We ran PBEsol on r²SCAN geometries on the recoil ejection of HfF3 from the surface of initially bare amorphous HfO2, then with 15.1 HF per nm² added (HfF3 with 3 Hf-F bonds to the surface given a translational kick straight out along the normal, its Hf starting 1.54 Å under the highest atom, in a 1.19 nm² cell at 0 K) (remark: not checked against measurements; a learned potential made the glass) and found that its frozen-atom removal energy (to take neutral HfF3 far away with every atom frozen) is 10.49 eV.